Simulation summary

HSE06 predicts that GaKS4Si (I-4, No. 82) has a B_0 of 27 GPa.
HSE06 predicts that RbCrF6 (R-3) (remark: without LO-TO splitting) has a top zone-centre optical mode of 681 1/cm.
MACE-MPA-0 (machine-learned potential) gives Ba2Mg3CdSb4 (C222) a v_t (polycrystal) of 1.483 km s⁻¹ and a Debye temperature Θ_D from the average sound velocity of 156.5 K.
r2SCAN predicts that Cu2MoTi3 (P-3m1, No. 164) has a N(E) within ~0.2 eV of E_F of 1.063 states/eV per atom, a free-carrier plasma energy averaged over all directions of 3.748 eV, an intraband plasma energy for polarisation parallel to the basal plane of 3.725 eV, a bare c-axis plasma frequency ω_p,c of 3.795 eV, a ρ × λ (directional average) of 10.41 10⁻¹⁶ Ω m² and a ρλ figure of merit for basal-plane transport of 10.67 10⁻¹⁶ Ω m².
PBEsol predicts that Zn6S5Se (C222) has a theoretical direct gap E_g,dir of 1.901 eV.
PET-OMat-S (machine-learned potential) gives InN4Sc2Y (Cmmm, No. 65) a ΔH_f of -1.31 eV/atom.
PET-OMat-S (machine-learned potential) gives La2NdPd4Y (Cm, No. 8) an atomic volume of 24.7 Å3/atom.
PBEsol predicts that AlAs4BGaIn (I-4, No. 82) (remark: doubtful) has a direction-averaged optical dielectric constant of 13.07 and a directionally averaged long-wavelength refractive index of 3.616.
r2SCAN predicts that SeSn3SrTe3 (Amm2, No. 38) has a ρ of 5.757 g/cm^3, a mean distance to the closest neighbouring atom of 3.107 Å, an a of 4.498 Å, a unit cell dimension b of 12.82 Å, a lattice parameter c of 9.057 Å and an average Sr-site bond length (6 nearest neighbors) of 3.240 Å.
PBEsol+DMFT gives V4WZr (F-43m, No. 216) a max. long-lived d moment (PM state) of 0.240 μB, a maximum short-time (τ = 0) d-shell moment of 1.884 μB and a quasiparticle mass enhancement of 1.200.
r2SCAN gives CuAuSn (I4/mmm) (+4.5% uniaxial strain along [110], other dimensions held) a mean distance to the closest neighbouring atom of 2.712 Å, a minimum distance from Au to its nearest neighbors of 2.676 Å and a maximum first-shell bond length around gold of 3.061 Å.
HSE06 gives Sc3Se2S2 (C2/m) (+2% biaxial strain in the (001) plane) a theoretical E_gap of 0.00 eV.